DFT results

## H-saturated Si(100)-(2×1) dimer surface, one H per dimer atom, reaction Si-H* + SiH2I2 → Si-SiH2I* + HI (ligand exchange on a hydrogen-ended surface), 1.18 nm² cell
ωB97M-V//r²SCAN+rVV10 with a CCSD(T) cluster correction results
remark: not checked against measurements
Ea from the adsorbed state: 1.74 eV
ETS relative to separated reactants: 1.25 eV
reverse barrier from the adsorbed products: 1.13 eV
ΔE‡_overall, largest rise from any state to a subsequent one, desorption step included: 1.74 eV

## SiO2 (amorphous, dried, strained exposed Si, 1.4 free OH/nm²), reaction O-H* + GeCl4 → O-GeCl3* + HCl, 1.45 nm² cell
optB88-vdW//r²SCAN+rVV10 results
remark: r2SCAN+rVV10 missed its lab check on barriers; one patch of a glass that a learned potential made; the slab has a lower form
activation barrier relative to the adsorbed state: 1.16 eV
ETS relative to the separated reactants: 0.42 eV